First-principles data

Compound & Space group & Theory & Fröhlich coupling constant α for electrons & Polaron binding energy for electrons [meV] & Electron polaron effective mass [m_e] & Hole Fröhlich parameter α$_{h}$ & Average energy of the polar longitudinal-optic modes [meV] \\
\hline
Ba5Ga6O14 & Cmc21 & DFT-r2SCAN & 2.06 & 107 & 0.57 & 8.91 & 50 \\
monoclinic potassium lutetium double phosphate & P2$_{1}$/m, #11 & DFT-r2SCAN & 3.15 & 165 & 0.96 & 16.4 & 50 \\